First-principles data

According to HSE06 hybrid DFT, an added W atom (bonded to 4 O at 1.74 to 1.82 Å; 1.4 Å into the amorphous InGaZnO4 from the interface) at W on Ga's site with added F (charge +2; at the interface) in a stack of amorphous Al2O3 on amorphous InGaZnO4 (remark: one small model of the interface; includes a wider rearrangement of the stack; atoms move off their sites) has a ground-state intrinsic atomic orbital charge q_IAO of W of 1.99 e.